DFT results

| formula | symmetry | theory | result |
|---|---|---|---|
| Bi4Ir6O19 | No. 197 | DFT-r2SCAN | magnetisation 0.053 T; spin polarisation at Fermi level -9 % |
| Rb2Np3RuO12 | R-3m | DFT-r2SCAN | magnetisation 0.11 T; spin polarisation at Fermi level -100 % |
| ScTi2Pd3 | No. 65 | DFT-r2SCAN | magnetisation 0.027 T; spin polarisation at Fermi level 8 % |
| NaMgPuCl6 | No. 163 | r²SCAN+rVV10 | magnetisation 0.25 T |
| Sc3MnGa2 | Cmmm | DFT-r2SCAN | magnetisation 0.30 T; spin polarisation at Fermi level -33 % |
| HfMnAl | No. 38 | DFT-r2SCAN | magnetisation 0.24 T; spin polarisation at Fermi level -2 % |
| Ti6FeCo5 | No. 65 | DFT-r2SCAN | magnetisation 0.33 T; spin polarisation at Fermi level 65 % |
| VCr2Mn3 | P4/mmm | DFT-r2SCAN | magnetisation 0.25 T; spin polarisation at Fermi level 42 % |
| Cs2KCu2Cl6 | C2/m | r²SCAN+U+rVV10 | magnetisation 0.034 T; spin polarisation at Fermi level -100 % |
| FeNi2PdPt | No. 11 | DFT-r2SCAN | magnetisation 0.99 T; spin polarisation at Fermi level -65 % |
| anti-Th3P4-type Yb4As3 | - | DFT-r2SCAN | magnetisation 0.068 T; spin polarisation at Fermi level -98 % |
| Ba20Ru11IrO48 | Pm | DFT-r2SCAN | magnetisation 0.009 T |
| Ag2VF8 | No. 12 | r²SCAN+rVV10 | magnetisation 0.080 T; spin polarisation at Fermi level -100 % |
| RbPuSn2Br8 | No. 2 | r²SCAN+U | magnetisation 0.13 T |
| CaNiTi2O6 | No. 15 | r²SCAN+U | magnetisation 0.19 T |
| Rb4NaCe3O8 | No. 166 | r²SCAN+U | magnetisation 0.040 T; spin polarisation at Fermi level 100 % |
| KCl2F8 | I422 | DFT-r2SCAN | magnetisation 0.059 T; spin polarisation at Fermi level -100 % |
| LuTiF6 | No. 71 | r²SCAN+U | magnetisation 0.084 T |
| K4CuZn3F12 | No. 139 | r²SCAN+U | magnetisation 0.044 T |
| TaRu5Ga4 | No. 123 | DFT-r2SCAN | magnetisation 0.025 T; spin polarisation at Fermi level -16 % |
| Sc2TaMn5B2 | No. 127 | DFT-r2SCAN | magnetisation 0.86 T; spin polarisation at Fermi level -29 % |
| MnCo5 | No. 65 | DFT-r2SCAN | magnetisation 2.15 T; spin polarisation at Fermi level -55 % |
| AgAl3(BO3)4 | No. 155 | DFT-r2SCAN | magnetisation 0.13 T; spin polarisation at Fermi level -98 % |
| Cs3MnBr5 | No. 140 | r²SCAN+U+rVV10 | magnetisation 0.17 T |
| EuAu2(SO4)4 | C2/m | DFT-r2SCAN | magnetisation 0.24 T; spin polarisation at Fermi level 100 % |
| YCoSi2 | No. 11 | DFT-r2SCAN | magnetisation 0.11 T; spin polarisation at Fermi level 32 % |
| BiFe2PaO8 | No. 119 | r²SCAN+U | magnetisation 0.001 T; spin polarisation at Fermi level 88 % |
| LiEuCu2F8 | I422 | r²SCAN+U | magnetisation 0.65 T |
| Co5Ni3 | No. 65 | DFT-r2SCAN | magnetisation 1.55 T; spin polarisation at Fermi level -69 % |
| Sr4Fe3O10 | No. 139 | r²SCAN+U | magnetisation 0.68 T; spin polarisation at Fermi level 100 % |
| ScRu2B3 | No. 63 | DFT-r2SCAN | magnetisation 0.014 T; spin polarisation at Fermi level 45 % |
| Mn3Co3Ga2 | No. 47 | DFT-r2SCAN | magnetisation 1.75 T; spin polarisation at Fermi level -22 % |